DFT results

N6Zr5 (C2/m), interstitial iodine by r2SCAN meta-GGA => volume that one added I atom takes up 19.9 Å³, change of the cell's net moment with one I atom added 0.00 μB